Task: estimate the r2SCAN result for the Mn-Cu-Al compound Mn3CuAl4 [#123].
Answer: length of lattice vector a 2.756 Å and lattice parameter c 14.05 Å

Q: What does r2SCAN+SOC give for the V_Mo× defect (next to 8 W) in W-Mo compound W2Mo5 [#139] (Mo-rich case, periodic cell with 35 atoms) (remark: doubtful: it includes the strain energy of another functional's geometry)?
A: The defect formation energy is 3.6 eV.

Task: estimate the r2SCAN result for the O_N defect (site 1 of 2) in epsilon-diiron nitride [#162] (1/9 substitution).
Answer: electronic DOS in a window of about ±0.4 eV centered on the Fermi energy 0.529 states/eV per atom, electron spin polarization in an energy window around EF -19.69 %, net spin magnetic moment per cell 57.37 μ_B and largest atomic spin magnetic moment 3.199 μ_B

Q: What does HISS give for the Ta_W defect in Ti-Nb-W-Al compound TiNbWAl5 [#123] (1/4 substitution)?
A: The electronic DOS in a window of about ±0.4 eV centered on the Fermi energy is 0.305 states/eV per atom.

Task: estimate the MACE-MPA-0+D3(BJ) (machine-learned potential) result for the V_Al× defect (site 3 of 3) in Ga5Al3As4Sb4 [#8] (32-site supercell, all Δμ = 0 relative to the elemental phases).
Answer: defect formation energy 2.2 eV

Q: What does r2SCAN give for the N_i× defect in Pd-Cu-In compound Pd5CuIn2 [#55] (32-site supercell, all Δμ = 0 relative to the elemental phases)?
A: The defect formation energy is 2.3 eV.

Task: estimate the mTASK result for a 2D sheet of SrMg2I6 (strontium magnesium iodide) [#12] (2-layer-thick film).
Answer: calculated band gap 6.0 eV

Task: estimate the PBEsol result for a (001) film of RbTiSe2 (about 8 Å thick (on the ordered crystal's own axes)).
Answer: net magnetization 0.2 μB per atom

Q: What does PBEsol give for the V_Co× defect in Ta-Ir-Co compound Ta4IrCo [#124] (cell size N_atoms = 24)?
A: The electronic DOS in a window of about ±0.4 eV centered on the Fermi energy is 0.923 states/eV per atom.

Task: estimate the PET-OMat-S+D3(BJ) (machine-learned potential) result for Rb2GeBr2I2 [#139].
Answer: cell volume per atom 39 Å³ per atom

Q: What does r2SCAN give for a sheet of NbMo3S8?
A: The electronic DOS in a window of about ±0.4 eV centered on the Fermi energy is 0.304 states/eV per atom.

Task: estimate the PBEsol result for the (11-20) facet of chromium aluminium carbide (Cr2AlC) [#166] (t_film = 7.0 Å).
Answer: electron work function 4.1 eV

Task: estimate the r2SCAN result for the (001) facet of Rh-Pt-Al compound RhPt8Al2 [#12] (t_film = 5.9 Å).
Answer: mean nearest-neighbor separation 2.577 Å, film thickness (nucleus to nucleus) 5.090 Å and shortest interatomic distance 2.532 Å

Task: estimate the LDA result for Ge3Si2C [#156] (remark: doubtful: the average over energy may be far from the value at the Fermi level itself, and can even change the other way).
Answer: electronic DOS in a window of about ±0.4 eV centered on the Fermi energy 0.156 states/eV per atom

Task: estimate the SOGGA result for Ba3Pt7Ga2 [C2/m] (remark: doubtful: it includes the strain energy of another functional's geometry).
Answer: E_f -0.8 eV atom⁻¹

Q: What does PBEsol give for the (010) surface of CsRbTlBi [Imm2] (12.5 Å film)?
A: The surface energy is 0.2 J m⁻².

Q: What does PBEsol give for the V_C× defect (site 5 of 6) in Nb3WSi2C6 [#156] (cell size N_atoms = 36)?
A: The electronic DOS in a window of about ±0.4 eV centered on the Fermi energy is 0.476 states/eV per atom.

Task: estimate the LDA+U result for a 2D sheet of CdI2-type cobalt dibromide (2-layer-thick film).
Answer: largest atomic spin magnetic moment 2.574 μ_B

Q: What does HSE06 give for the Zr_V defect (site 2 of 2) in silver vanadium oxide (Ag2V4O11) [#2] (1/8 substitution) (remark: doubtful: the cells may differ in a second way, such as a distortion that only some of them made, so their differences needn't come from the stated change)?
A: The length of lattice vector a is 16.09 Å, the cell parameter along the b axis is 3.458 Å, the lattice parameter c is 10.14 Å and the volumetric strain based on volume per atom is 6.367 %.

Task: estimate the HSE06 result for Bi2C3N6 [R-3c].
Answer: cell volume per atom 18 Å³ per atom

Q: What does r2SCAN+SOC give for the (100) facet of Mg-Pt-In compound MgPtIn [#107] (t_film = 5.2 Å)?
A: The surface energy is 1.3 J m⁻².

Q: What does r2SCAN give for the V_In× defect in In2TeS4 [#87] (cell size N_atoms = 28)?
A: The calculated largest Eg near the Fermi energy is 1.274 eV and the calculated energy separation between the highest filled and lowest empty states is 0.148 eV.

Q: What does PBEsol+SOC give for the (110) facet of MnRuIrGe (manganese ruthenium iridium germanide) [#216] (t_film = 4.2 Å)?
A: The net magnetization is 0.8 μB per atom.

Q: What does HSE06 give for bismuth orthoniobate (BiNbO4) [#88]?
A: The calculated largest Eg near the Fermi energy is 4.039 eV and the calculated energy separation between the highest filled and lowest empty states is 4.039 eV.
As measured, BiNbO4 (phase not stated) has a band gap of 3.5 eV.

Task: estimate the r2SCAN result for HgZn2S2Se [#160].
Answer: cell volume per atom 23 Å³ per atom

Q: What does HSE06 give for the V_Ba× defect (8-fold site) in Ba5Ge2Bi [#140] (cell size N_atoms = 32)?
A: The electronic DOS in a window of about ±0.4 eV centered on the Fermi energy is 0.309 states/eV per atom.

Q: What does LDA give for WSi2 [Cmcm]?
A: The electronic DOS in a window of about ±0.4 eV centered on the Fermi energy is 0.367 states/eV per atom.

Task: estimate the DSH result for the Cr_B defect in hexagonal magnesium boronitride (1/8 substitution).
Answer: calculated largest Eg near the Fermi energy 2.134 eV, calculated energy separation between the highest filled and lowest empty states 2.134 eV and net spin magnetic moment per cell 3 μ_B

Q: What does PBEsol give for Sc2V3O8 (scandium vanadium oxide) [#12]?
A: The electronic DOS in a window of about ±0.4 eV centered on the Fermi energy is 0.474 states/eV per atom, the electron spin polarization in an energy window around EF is 69.22 %, the GH is 74.67 GPa, the aggregate Young's modulus Y (VRH) is 197.9 GPa, the largest atomic spin magnetic moment is 1.369 μ_B and the isotropic Poisson ratio (VRH) is 0.325.

Task: estimate the r2SCAN+rVV10 result for the Cd_In defect in Sc2InGaN4 (scandium indium gallium nitride) [#160] (1/4 substitution).
Answer: calculated largest Eg near the Fermi energy 1.381 eV and calculated energy separation between the highest filled and lowest empty states 0.000 eV

Task: estimate the HISS result for the (11-20) surface of KGdS2 [R-3m] (8.1 Å film).
Answer: ionization potential 5.4 eV

Q: What does r2SCAN give for PtBiAs (platinum bismuth arsenide) [#198]?
A: The E_f is -0.4 eV atom⁻¹.